formula & space group & case & method & remark & calculated electronic band gap of the surface [eV] \\
\hline
MgHg3S4 & P-43m & (100) surface, ending in half a plane of Hg over 2 S & r²SCAN+rVV10 & - & 0.76 \\
rhombohedral ordered Hg0.5Cd0.5O & #166 & (10-14) slab, O termination above HgCd & r²SCAN & - & 0.36 \\
orthorhombic rubidium zinc sulfide (Rb2Zn3S4) & #72 & (010) slab, Zn termination above 2 S & r²SCAN & - & 2.97 \\
trigonal ordered Mg0.5Zn0.5S & #156 & (11-20) slab, MgZnS2 termination above MgZnS2 & r²SCAN & - & 3.05 \\
anti-Ruddlesden-Popper Sr4P2O & I4/mmm & (110) surface, ending in half a plane of Sr over Sr2P2O & r²SCAN+rVV10 & - & 1.18 \\
Ta3N5 & Cmcm & (001) surface, ending in half a plane of TaN over N & r²SCAN & - & 1.60 \\
orthorhombic barium lanthanum aluminum telluride (Ba2LaAlTe5) & #36 & (010) slab, Te termination above Te & r²SCAN+rVV10 & - & 0.67 \\
trigonal silver magnesium aluminum fluoride (AgMgAlF6) & #163 & (10-12) slab, 3 F termination above F & r²SCAN & - & 3.35 \\
Pb4Zr3TiO12 & Cm & (010) surface, ending in half a plane of Pb2Zr2O2 over O & r²SCAN & - & 3.19 \\
wolframite-type manganese molybdate & - & (001) slab, O termination above O & r²SCAN+U & - & 1.80 \\
monoclinic lithium strontium iridium oxide (LiSr3IrO6) & #15 & (010) slab, 2 Sr termination above 2 O & r²SCAN & - & 0.26 \\
orthorhombic neodymium rhenium oxide (Nd3ReO7) & #63 & (001) slab, a half-occupied layer of NdRe termination above 2 O & r²SCAN & 4f levels left out & 0.42 \\
tetragonal ordered SrSe0.5S0.5 & #123 & (100) slab, a half-occupied layer of SrSe termination above SrS & r²SCAN+rVV10 & - & 2.70 \\
β-magnesium sulfate & - & (100) slab, O termination above S and 3 O & r²SCAN & - & 4.78 \\
tetragonal aluminum sulfide & - & (001) slab, 2 S termination above 2 Al & r²SCAN & - & 1.90 \\
Ba2CuSi2O7 & P-421m & (001) surface, ending in 2 Ba over 2 O & r²SCAN & - & 1.56 \\